compound  system  functional  remark  binding energy of the occupied level numbered 5 from the HOMO, degenerate sets counted once [eV]
gaseous SiH3Me  name: methylsilane  G0W0@ωB97X-D3(BJ)//ωB97X-D3(BJ)  not checked against measurements  22.9